{"compound": "magnesium impurity at the CSL Σ5 (210)[001] symmetric tilt boundary in fcc rhodium", "system": "Γ = 1/0.81 atoms/nm²", "method": "DFT (PBEsol)", "remark": "the same calculation in r2SCAN missed its lab check", "energy change on moving the solute from a substitutional site in bulk Rh to the most stable segregation site [eV]": -0.53}